Calculated properties

Compound	Space group	Functional	Calculated band gap [eV]
Al$_3$As$_2$GaP$_2$	No. 38	HISS	2.21